crystal & symmetry & system & theory & remark & ionization energy from the highest occupied level [eV] \\
\hline
cubic barium stannate (BaSnO₃) & #221 & (110) slab, cubic perovskite structure, 17.5 Å slab, relaxed in the 1×1 cell, a cut that shares one atomic plane's atoms between the two sides, with O outermost on both sides & r²SCAN & may depend on the slab's thickness; may be a surface state & 6.18 \\